{"compound": "Rb3LuBrCl5", "space_group": "P1", "method": "r2SCAN", "softest optical mode frequency at q = 0 (negative if unstable) [cm-1]": 25.61, "mean clamped-ion dielectric constant": 2.434, "direction-averaged n(0)": 1.560}
{"compound": "RhIn2", "space_group": "Cmc21", "system": "+3% uniaxial strain along [001]", "method": "HSE06", "density of states N(E) averaged over approximately EF ± 0.2 eV [states/eV per atom]": 0.273, "energy difference ΔE with respect to the unstrained lattice [meV atom⁻¹]": 3.948, "applied uniaxial stress (σ > 0 for tension) [GPa]": 1.936}
{"compound": "HgZn4Te3S2", "space_group": "P1", "method": "LDA", "mh* (harmonic average over directions) [m₀]": 0.179}
{"compound": "Rb2AsAgCl6", "space_group": "Fm-3m", "method": "rSCAN", "cell volume per atom [Å³ per atom]": 27}
{"compound": "ZrNiCu4", "space_group": "F-43m", "method": "PBEsol+DMFT", "largest paramagnetic-state d-shell local moment at long times [μ_B]": 0.047, "max. d-shell μ_inst [μ_B]": 0.997, "mass enhancement factor": 1.108}
{"compound": "ordered AgGa0.5Al0.5O2", "space_group": "P-6m2", "method": "r2SCAN", "remark": "without LO-TO splitting", "ω_max(Γ) [cm-1]": 789}
{"compound": "Sn2PtSe6", "space_group": "P-3m1", "method": "HSE06", "calculated Eg [eV]": 0.5}
{"compound": "TiRhAg2", "space_group": "I4/mmm", "method": "r2SCAN+rVV10", "cell volume per atom [Å³ per atom]": 15}